Simulation summary

PBEsol predicts that NiPtSi in No. 194 (at 7.5 GPa) has a change in cell volume of -2.862 %. PBE gives Sc2InN3 in P-3m1 (at 4.5 GPa) a change in cell volume of -2.274 %. PBE predicts that SrGeO3 in No. 155 (at 15 GPa) has a change in cell volume of -9.524 %. LDA predicts that HfPbO2S in No. 123 (at 12 GPa) has a change in cell volume of -7.262 %. PBEsol gives TiHf2O6 in No. 139 (at 8 GPa) a change in cell volume of -2.814 %. PBE gives FeCu3Si4 in No. 146 (at 2.5 GPa) a change in cell volume of -1.693 %. PBE+D3(BJ) predicts that WSTe in No. 187 (at 1.5 GPa) has a change in cell volume of -2.568 %. PBEsol predicts that beta-Si3N4 in No. 176 (at 9 GPa) has a change in cell volume of -3.418 %. r2SCAN gives MgLaLuO4 in I4mm (at 3 GPa) a change in cell volume of -1.859 %. PBE+D3(BJ) predicts that ZnSnO2 in No. 99 (at 3 GPa) has a change in cell volume of -8.301 %. PBE gives Al3CrO6 in No. 146 (at 3 GPa) a change in cell volume of -1.293 %. PBE gives WVO5 in No. 107 (at 6 GPa) a change in cell volume of -4.376 %. r2SCAN gives Zn2PbPSb in No. 99 (at 1 GPa) a change in cell volume of -2.122 %. PBEsol predicts that TaVSe5 in I4mm (at 3 GPa) has a change in cell volume of -6.723 %. PBE+D3(BJ) predicts that ReWSe4 in No. 187 (at 2 GPa) has a change in cell volume of -3.816 %. PBEsol predicts that HfLi8O6 in No. 148 (at 9 GPa) has a change in cell volume of -7.254 %.